DFT results

compound	symmetry	system	method	min. optical phonon freq. at Γ (imag. as negative) [1/cm]
ordered W$_{0.5}$Mo$_{0.5}$	No. 65	+1.6% biaxial strain in the (100) plane	DFT (r2SCAN)	140.3